formula  system  functional  remark  result
α-cristobalite SiO2(101) with 4.9 single silanols per nm²  band of the O-C stretch of CH2 bonded to C and O (mixed with the C-C stretch of CH3 bonded to C; one mode per cell) at the reacting site after the step O-H* + SiMe3(OEt) → O-SiMe2(OEt)* + CH4, 1.6 nm² cell  DFT-PBEsol  the product may have lower forms  average bond length for the stretching mode 1.448 Å
baddeleyite-type hafnium dioxide  La on the Hf site adjacent to In on the Hf site, charge -1, spin 1/2, about C1 symmetry, nucleus: Hf with 7 O at 2.03 to 2.31 Å, 2.16 Å from the atom with the most spin  DD-PBE0 on HSE06 geometries  this charge is never the stable one; the isotropic part lacks core polarization  A_iso(¹⁷⁷Hf) -2.18 MHz; ¹⁷⁷Hf anisotropic hyperfine parameter b (A∥ = a + 2b) 1.85 MHz